DFT results

HSE06 hybrid DFT predicts that interstitial O near the interface of SiO$_{2}$ on the polar faces of GaN (0.8 Å into the amorphous SiO2 from interface 1, the Ga face, (0001), of GaN against SiO2, bonded to 2 Ga + 1 Si at charge +1, bonded to 1 Ga + 1 Si at charge -2) (remark: one site in one model; the defect moves or rebonds away from this site; this method missed its lab check) has a thermodynamic charge-state transition energy (+1/0) from the valence band top of GaN of 0.44 eV, a conduction band minimum of GaN minus the (+1/0) charge transition level of 2.77 eV, a +1/0 trap level above the valence band edge of amorphous SiO$_{2}$ of 1.48 eV, a depth of the (+1/0) defect level below the conduction band edge of amorphous SiO$_{2}$ of 5.99 eV, a thermodynamic charge-state transition energy (0/-2) from the valence band top of GaN of 2.06 eV and a conduction band minimum of GaN minus the (0/-2) charge transition level of 1.15 eV.